[HSE06 on r2SCAN geometries] amorphous gallium-zinc oxide (1:5 Ga:Zn), O atom (bonded to 2 Ga and 2 Zn; 3.49 Å from the defect) at an O vacancy (charge 0; the missing O was bonded to 1 Ga and 2 Zn; nearest metals Ga at 1.6 Å, Zn at 1.6 Å, Zn at 1.7 Å, Zn at 3.2 Å and Ga at 3.3 Å) (remark: such values missed their lab check; a learned potential made the glass): quadrupole coupling C_Q of ¹⁷O = -1.88 MHz
[r2SCAN+rVV10] LiF(100), reaction Li* + F* + SiCl4(g) → LiCl* + SiFCl3(g) at a top Li atom (originally bonded to 5 F), lateral cell area of 1.18 nm² (remark: not checked against measurements): reaction energy of the ligand's uptake = -0.25 eV
[r2SCAN+rVV10] Pca2₁ HfO₂ with Al on 3.12% and Ta on 3.12% of the cation sites, zero external stress, single Hf₃₀AlTaO₆₄ SQS cell, concerted ferroelectric switching via tetragonal geometry (remark: not checked against measurements; the tetragonal structure is distorted): switching barrier = 67.4 meV per formula unit, energy of the reversed state relative to the start, with the dopants left in place = -0.4 meV per formula unit, spontaneous polarization (half the charge switched along c) = 52.0 μC/cm²
[LDA] polar orthorhombic (Pca21) Hf0.5Zr0.5O2 with S on 3.12% of the anion sites, fully relaxed, single Hf₁₆Zr₁₆O₆₂S₂ SQS (remark: not checked against measurements): mean optical permittivity = 5.59